Calculated properties

Q: What does r2SCAN+rVV10 give for MgCdBe₂Te₄ (space group Pc)?
A: The theoretical density is 5.00 g/cm^3, the energy relative to the most stable decomposition products is 28 meV atom⁻¹ and the cohesive energy is 3.21 eV/atom.

Q: What does HSE06 give for BeAlB₃O₇ (space group C222₁)?
A: The ΔHf is -2.67 eV/atom.

Q: What does r²SCAN give for LiC₂ (space group P6/mmm)?
A: The ΔHf is 0.15 eV/atom.

Q: What does r2SCAN+rVV10 give for the neutral V(Te) defect in KBa₃SbTe₂ (space group Cc)?
A: The total magnetic moment change ΔM upon vacancy formation is 0.00 Bohr magnetons.